## hydroxylated (101) face of α-cristobalite SiO2 with 4.9 OH nm⁻² present as single silanols, band of the bend of OH bonded to Si (2 modes per cell) at the reacting site before the step Y-O-H* + HfCl4 → Y-O-HfCl3* + HCl (earlier: YCp3 binds at O-H and loses Cp as CpH, then H2O replaces the grafted group's Cp with OH, releasing CpH (twice)), slab model with a cell area of 1.6 nm²
DFT (PBEsol) results
remark: not checked against measurements; one OH had gained or lost an atom beforehand, which the equation doesn't show
IR intensity per cell with the field normal to the surface: 20 km/mol